First-principles data

| Crystal | Case | Method | Remark | d(Sc–Si) for the 4 closest Si atoms [Å] | Harmonic scandium–silicon stretch constant for the 4 closest silicon atoms [eV/Å²] |
|---|---|---|---|---|---|
| Si | substitutional scandium atom, defect charge of -1 | r2SCAN meta-GGA | its structure depends on the supercell's size | 2.60 | 7.5 |